Within r²SCAN+rVV10, La$_5$Ge$_3$ (space group C2/m, monoclinic) is found to have a heat of formation of -0.82 eV/atom.
Within GGA-PBE, BaMn$_2$As$_2$ (space group I4/mmm, tetragonal) is found to have a heat of formation of -0.66 eV/atom.
KSrSbF$_6$ (space group P3, trigonal) was studied in r²SCAN, where its heat of formation equals -3.21 eV/atom.
As (space group P-3m1, trigonal) was studied in r²SCAN+rVV10, where its heat of formation equals 0.01 eV/atom. In the lab, As (yellow) shows a formation enthalpy of 3.53 kcal/mol, or 0.153 eV/atom (298 K, relative to gray As).
Within r²SCAN+rVV10, BaPb$_2$I$_6$ (space group R-3, rhombohedral) is found to have a heat of formation of -1.15 eV/atom.
Within GGA-PBE, ZrIrGa (space group P-62m, hexagonal) is found to have a heat of formation of -0.84 eV/atom.
Within HSE, TlCuZrSe$_3$ (space group Cmcm, orthorhombic) is found to have a heat of formation of -1.03 eV/atom.
MnNiCuGe (space group F-43m) was studied in r²SCAN, where its heat of formation equals -0.15 eV/atom.